compound & case & functional & remark & result \\
\hline
non-crystalline InGaZnO4 & O atom (bonded to 2 In and 1 Ga; to 2 In, 1 Ga and 1 Zn without the defect; 1.95 Å from the defect) at an O vacancy (charge +2; the missing O was bonded to 1 In, 1 Ga and 1 Zn; nearest metals In at 2.1 Å, Zn at 2.2 Å, Ga at 2.4 Å, Zn at 2.9 Å and Zn at 3.0 Å) & LAK on r²SCAN geometries & such values missed their lab check; a learned potential made the glass & electric quadrupole coupling constant C_Q of the O-17 nucleus 5.73 MHz \\
α-cristobalite SiO2(101) with 2.4 OSiMe3 and 2.4 OH per nm² & O atom (in C5H10O2; bonded to C, and to Si of the surface) of reacted tBuCOOH (turned into C6H13O2 (with CH3 from the slab, on Si)), coverage 0.61 per nm² & PBEsol ΔSCF on r²SCAN+rVV10 geometries & its lab check passed, but had no case like this; one of several forms of this termination; other products may be lower & E_B(O 1s) (adsorbate-free surface E_vac = 0, calibrated to one experimental line) 537.04 eV; E_B(O 1s) − E_B(substrate O 1s) -0.18 eV \\
CH3C(CH3)CH3(ads) → CH3C(CH2)CH3(ads) + H(ads) on the Ru(10-11) surface & - & harmonic transition-state theory on r²SCAN+rVV10//rev-vdW-DF2 & the same calculation in rev-vdW-DF2 missed its lab check on barriers & base-10 logarithm of the forward reaction rate constant in s⁻¹ at 200 °C 13.0; base-10 logarithm of the forward reaction rate constant in s⁻¹ at 300 °C 13.1; base-10 logarithm of the forward reaction rate constant in s⁻¹ at 400 °C 13.1; lg(k_rev/s⁻¹) at 300 °C, site-normalised, unit coverages 3.6 \\
Cu substituting for one Mo atom 0.7 Å beneath the stepped Mo(321) surface & - & BEEF-vdW on rescaled rev-vdW-DF2 geometries & the same calculation in rev-vdW-DF2 missed its lab check on pure metals & reaction energy ΔE for host + Cu(s) → Cu-substituted host + Mo(s) 0.19 eV; energy change on moving the impurity to this site from an equivalent site 4.0 Å below the surface -0.89 eV \\